DFT results

According to transition-state theory on CCSD(T)//PBE0-D3(BJ), the gas-phase reaction Zn(NMe2)2 + NH3 → Zn(NH2)(NMe2) + HNMe2 (remark: not checked against measurements; the barrier from the reactants' complex may be much higher) has a log10 of the rate per molecule in s⁻¹ under 100 Pa of the co-reactant (200 °C) of 2.4, a log10 of the rate per molecule in s⁻¹ under 100 Pa of the co-reactant (300 °C) of 2.5 and a log10 of the rate per molecule in s⁻¹ under 100 Pa of the co-reactant (400 °C) of 2.6.

At the GGA-PBEsol level, wurtzite AlN doped with 33.3% Gd on the cation sites ((0001) film at -1% biaxial strain, one quasi-random Al32Gd16N48 cell) (remark: not checked against measurements) shows a static permittivity perpendicular to c (at fixed strain) of 11.34 and a static permittivity along c (at fixed strain) of 13.87.

At the RPBE on rescaled r2SCAN geometries level, a N interstitial defect in aluminium (Al) (Fm-3m) (most stable site, N next to 4 Al, N taken from N2 gas) (remark: the same calculation in r2SCAN missed its lab check on heats of solution) shows a solution energy (without zero-point energy) of -0.35 eV and a solution energy (with zero-point energy from r2SCAN) of -0.32 eV.

At the scalar-relativistic Hartree-Fock level, an isolated pair of neutral V atoms (lowest electronic state found, relative to the separate atoms) (remark: not checked against measurements) shows an interaction energy (0.2 Å apart) of 9965.3 eV, an interaction energy (0.25 Å apart) of 6190.5 eV, an interaction energy (0.3 Å apart) of 3985.1 eV, an interaction energy (0.35 Å apart) of 2663.7 eV, an interaction energy (0.4 Å apart) of 1856.3 eV and an interaction energy (0.45 Å apart) of 1345.8 eV.

At the ωB97M-V//ωB97X-D3(BJ) level, gaseous CoF4 (name: cobalt tetrafluoride) shows a ground-state spin multiplicity of 6.

According to transition-state theory on rev-vdW-DF2//r2SCAN+rVV10, the reaction HexSH → SH* + C6H13* (HexSH = hexanethiol) on pristine (100) surface of TiN (1.16 nm² cell, gas at 10 Pa) (remark: this method missed its lab check on sticking probabilities; crowded by its periodic images; with estimated vibrations) has a log10 of the rate constant of the reaction from the adsorbed state in s⁻¹ (250 °C) of 2.9.

At the RPBE level, a single Ru adatom on one pseudomorphic layer of Ta grown on Mo(110) (remark: the same calculation in r2SCAN+rVV10 missed its lab check on metal adatoms; the added element's arrangement is assumed) shows an adsorption energy from the free atom (negative if bound) of -6.084 eV.

At the PBEsol on r2SCAN geometries level, an extra Na atom in silicon-rich hydrogenated amorphous silicon nitride (SiN:H) with 13% H (charge +1, Fermi level at mid-gap, mean over cells' lowest sites) (remark: not checked against measurements; the glass is a bond-switching model) shows a solution energy (against bulk Na) of -0.78 eV and a solution energy (against a free Na atom) of -1.93 eV.

At the r2SCAN+rVV10 level, the etch step (*Si)2SiF2 + HF(g) + H2O(g) → (*Si)SiF3 + *SiH + H2O(g) (HF breaking the Si-Si back bond, with H2O as the proton's relay; once the site has reacted with 1 HF) on Si(111), with one H on each top Si atom (1.15 nm² cell) (remark: this method missed its lab check on barriers; a lower path may exist) shows an activation barrier (from the adsorbed state) of 1.31 eV, a transition-state energy (relative to the separated reactants) of 0.53 eV and a reverse barrier (from the adsorbed products) of 2.00 eV.

According to ωB97M-V//PBE0-D3(BJ), gaseous Sn(allyl)2 has a ground-state spin multiplicity of 1.

According to harmonic transition-state theory on optB88-vdW//rev-vdW-DF2, the reaction Pt(CH2)(CH3)(cod)* → Pt(CH3)(cod)* + CH2* on Si-terminated PtSi(011) (axes b < a < c) (cod: 1,5-cyclooctadiene) (remark: the same calculation in rev-vdW-DF2 missed its lab check on barriers) has a log10 of the forward rate constant in s⁻¹ (200 °C) of 3.5, a log10 of the forward rate constant in s⁻¹ (300 °C) of 5.3, a log10 of the forward rate constant in s⁻¹ (400 °C) of 6.5 and a log10 of the backward rate constant in s⁻¹ (300 °C, per site at unit coverages) of 6.9.

At the harmonic transition-state theory on optB88-vdW//rev-vdW-DF2 level, *SiHF3 → *SiHF2 + *F on the Ni/Si-terminated NiSi(111) facet (remark: the same calculation in rev-vdW-DF2 missed its lab check on barriers) shows a log10 of the forward rate constant in s⁻¹ (200 °C) of 2.5, a log10 of the forward rate constant in s⁻¹ (300 °C) of 4.1, a log10 of the forward rate constant in s⁻¹ (400 °C) of 5.3, a log10 of the backward rate constant in s⁻¹ (300 °C, per site at unit coverages) of -3.0 and a log10 of the reaction probability per collision from the gas (300 °C) of -8.5.